DFT results

crystal; symmetry; system; lab value; functional; remark; result
SnTiSe4; No. 164; -; -; rev-vdW-DF2; -; density of electronic states g(E) within roughly 0.4 eV on either side of the Fermi level 0.271 states/eV per atom
ordered CdS0.6Se0.4; No. 119; -; -; r2SCAN; -; calculated band gap 1.26 eV
Ta2Nb2Mo2C3; No. 12; (001) in-plane biaxial strain of -3%; -; MACE-MPA-0 (machine-learned potential); -; atomic volume 13.0 A^3/atom
HgZn3Se2Te2; Pmm2; +0.5% uniaxial strain along [100]; -; PET-MAD-S 1.6+D3(BJ) (machine-learned potential); -; atomic volume 26.7 A^3/atom
ordered Cd0.8Hg0.2Se; No. 186; -; -; Stillinger-Weber (force field); -; atomic volume 27.8 A^3/atom
wurtzite GaP; P63mc; +1% uniaxial strain along [11-20], other dimensions held; -; PBE; -; "elastic strain energy 0.963 meV/atom; σ (uniaxial, tension positive) 1.450 GPa"
ZrPtSi; No. 216; (001) in-plane biaxial strain of -1.5%; -; HSE03; -; calculated band gap 1.52 eV
Pb2CGe; No. 160; -; -; PBE; -; enthalpy of formation 0.44 eV per atom
MnCoPd; No. 156; -; -; SevenNet-0 (machine-learned potential); -; atomic volume 12.2 A^3/atom
HfTiS4; P21/m; -; -; r2SCAN; -; calculated smallest valence-to-conduction band gap at the same k-point 0.901 eV
NaTiV2O6; No. 8; -; -; PBEsol; -; mean bond length between the Na site and its 6 nearest neighbours 2.396 Å
NaNbOH3; No. 2; at p = 3 GPa; -; RPBE; -; density of electronic states g(E) within roughly 0.4 eV on either side of the Fermi level 0.158 states/eV per atom
AlV3O6; R3; +2.4% uniaxial strain along [0001]; -; BLYP; -; magnetic moment per atom 0.60 μB per atom
beta′-AgZn; -; (001) in-plane biaxial strain of +2%; unstrained AgZn (phase not stated): band gap 0 eV (metallic, no gap); r2SCAN; -; calculated band gap 0.00 eV
ordered In0.5Ga0.25Al0.25Sb; No. 6; -; -; optB88-vdW; without LO-TO splitting; maximum zone-center phonon frequency (no LO-TO splitting) 289 1/cm
ZrVN2; No. 123; -; -; PBEsol; -; "density of electronic states g(E) within roughly 0.2 eV on either side of the Fermi level 0.744 states/eV per atom; ⟨v_F⟩ 4.223 10⁵ m/s"